Calculated properties

| compound | space group | case | method | remark | result |
|---|---|---|---|---|---|
| amorphous oxide with a metal composition of In:Ga:Zn = 3:1:1 | - | O atom (bonded to 2 In and 1 Ga; 3.11 Å from the defect) at an O vacancy holding one H (charge -1; as H on metal; the missing O was bonded to 2 In and 2 Zn; nearest metals Zn at 1.8 Å, Zn at 1.9 Å, In at 2.1 Å, In at 2.6 Å and Zn at 3.7 Å) | HSE06 on r2SCAN geometries | such values missed their lab check; a learned potential made the glass; it may ionize in a larger cell; metals trap two of the electrons, and in HSE06 such forms are almost never as stable as charge +1 | ¹⁷O QCC (C_Q) 4.06 MHz |
| HfZrO4 | Pc | Sc on Hf's site, net spin 1 μB at charge 0 and 0 μB at charge -1 | DFT-r2SCAN | the same atoms are lower as another defect; such energies were too low in their lab check | E$_{em}$ for electron capture at q = 0 (vertical, if radiative) 3.43 eV |
| O penetration TS at ScSi(010) (Sc-terminated) | - | axes c < a < b, 1.7 O atoms/nm², between its most stable site on the surface and that up to 2.15 Å deep | rev-vdW-DF2 | run without spin, though it may be magnetic | maximal displacement magnitude among host atoms 1.29 Å; host deformation energy 1.43 eV |
| ruthenia (RuO$_2$) | P4$_2$/mnm | migration of the fluorine interstitial | DFT-r2SCAN | not checked against measurements; run without spin, though r2SCAN would give the crystal moments; an unconverged hop may be higher; a lower path may have been missed | classical migration barrier in the [001] direction (no zero-point correction) 0.15 eV; ZPE-corrected diffusion barrier along [001] 0.14 eV |
| clean (0001) surface of ruthenium | - | band of the torsion of CH3 bonded to three Ru (one mode per cell) at the reacting site after the step AlMe2(OiPr) → AlMe(OiPr)* + Me*, cell area 1.0 nm² | DFT-PBEsol | not checked against measurements; the product may have lower forms | absolute IR intensity A per cell (E-field perpendicular to the surface) 0.1 km/mol |
| Si-substituted BP (F-43m, 1.56% Si occupancy on the P site, 6.7×10²⁰ cm⁻³) | - | periodic neutral impurities, r2SCAN lattice of the undoped host, spin-orbit coupling neglected | LAK on r2SCAN geometries | the same calculation in HSE06 missed its lab check | hole optical mass 0.420 m0; unscreened free-carrier plasma energy 1.48 eV |
| thermal ALD cycle [RhCl(CO)$_2$]2/purge/O$_3$/purge for Rh growth on Rh(211) | - | doses: 10 Pa for 2 s then 100 Pa for 10 s, with 5 s purges | a mean-field microkinetic model on optB88-vdW//rev-vdW-DF2 (worse than guessing on published processes) | this model missed its lab check; every site acts as a step edge in the model; the model has no sink for the precursor's carbon, so any that stays limits growth; crowding rests on a rough rule; saturation is unsure, as dense layers rebuild the surface; no growth of Rh, with solid RhO2 favoured; that may be false, as this functional puts deposition too far uphill; a gap in growth may be false, as a full layer can jam in the model | net number of Rh atoms deposited per unit area per cycle at 300 °C 0.099 atoms/nm² |
| cubic diamond (carbon) | - | defect pair of the carbon self-interstitial and germanium on a lattice site, charge -1, Cs symmetry, local vibrational mode: the 2nd highest of 5 found about its light atoms | RPBE at r2SCAN's lattice | the defect has a further local mode, which wasn't calculated | harmonic frequency 1617 1/cm |
| bare Al(111) | - | surface Al atom (bonded to 6 Al, and to N of the adsorbate; 0.6 Å above the adsorbate-free surface's top heavy atom; one of 2 alike) beside intact adsorbed Sn(NMe2)4, coverage 0.91 per nm² | PBEsol ΔSCF on r2SCAN+rVV10 geometries | its lab check passed, but had no case like this; partly dissociated, with a bond stretched by over 18%; at best metastable, as a reacted form is lower | Al 2p3/2 core-level binding energy relative to E$_F$ (calibrated against one experimental peak) 72.81 eV; Al 2p3/2 binding energy shift relative to the substrate peak 0.17 eV |
| amorphous indium zinc oxide with an atomic In:Zn ratio of 2:1 | - | O atom (neighbours In at 2.07 Å (which has 5 O), In at 2.13 Å (6 O), In at 2.17 Å (5 O), In at 2.25 Å (5 O)), quenched sample no. 6, free of defects, convolved with a 1 eV broadening function, energies calibrated on the observed peak of ZnO | LAK with a full core hole on r2SCAN geometries | such values missed their lab check; a learned potential made the glass | E$_{onset}$ (O K-edge, σ = 0.25 Mb) 531.61 eV; O K-edge XAS centroid (528–548 eV) 538.62 eV; O K-edge XAS peak position (1st of 3 peaks) 533.1 eV; energy position of oxygen K-edge XANES peak 2 of 3 537.3 eV; energy position of peak 3 of 3 in the O K-edge absorption spectrum 544.2 eV |
| one N atom on free-standing monolayer h-BN with a four-atom hole (one B and its three neighbours) | - | - | r2SCAN+rVV10 | not checked against measurements; roughly relaxed, and needn't be a minimum or a saddle | ΔE vs free atom at the neck of the widest channel 1.25 eV |
| polar orthorhombic (Pca21) HfO$_2$ with C on 1.56% of the anion sites and compensating vacancies on 1.56% of the O sites | - | unstrained Hf$_{32}$CO$_{62}$ supercell | DFT-r2SCAN | not checked against measurements | cell parameter a 5.227 Å; lattice parameter b 5.049 Å; lattice constant c 5.079 Å |
| amorphous In-Ga-Zn oxide (In:Ga:Zn = 1:3:6) | - | Zn atom (bonded to 4 O; 3.68 Å from the defect) at interstitial H (charge -1; as H on metal; nearest metals Zn at 1.7 Å, Ga at 1.7 Å, Zn at 2.5 Å, Zn at 2.9 Å and Zn at 3.1 Å) | HSE06 on r2SCAN geometries | such values missed their lab check; a learned potential made the glass; usually not the lowest form at this charge | C_Q (e²qQ/h) of ⁶⁷Zn 30.2 MHz |
| the gas-phase silylation Cu(iPr-amd) + SiHCl3 → Cu(SiCl3) + HiPr-amd | - | HiPr-amd: N,N'-diisopropylacetamidine, iPr-amd: N,N'-diisopropylacetamidinate | ωB97X-D3(BJ) | - | new Cu–Si bond length in the first product 2.23 Å; Mayer bond order between the newly bonded Cu and Si atoms in the first product 1.04; first product's Hirshfeld charge on copper 0.30 e; r(H–N) for the bond formed in the second product 1.01 Å; Mayer bond order (MBO) of the newly formed H–N bond in the second product 0.98 |
| amorphous oxide with a metal composition of In:Ga:Zn = 10:1:1 | - | O atom (bonded to 3 In and 1 Zn; 3.38 Å from the defect) at an O vacancy holding one H (charge +1; as H on metal; the missing O was bonded to 4 In; nearest metals In at 2.1 Å, In at 2.1 Å, In at 2.5 Å, In at 2.9 Å and Zn at 3.7 Å) | DFT-r2SCAN | not checked against measurements; a learned potential made the glass; without the cell's charged background, about 0.2 eV higher per unit of positive charge; with the core hole its sign may differ | O 1s binding energy shift in the initial-state approximation, relative to the O mean in the pristine film 0.44 eV; initial-state contribution to the O 1s binding energy shift, referenced to the same atom with no defect present 0.15 eV |
| AlTi$_2$C | P6$_3$/mmc | vacancy-mediated migration of rhodium, on the Al sublattice, in a pair with one Al vacancy | RPBE on r2SCAN geometries | not checked against measurements; activation energies built on it missed their lab check | in-plane migration barrier, (001) plane 0.83 eV; peak energy of the highest impurity–vacancy exchange step, measured from the most strongly bound impurity–vacancy pair 0.26 eV |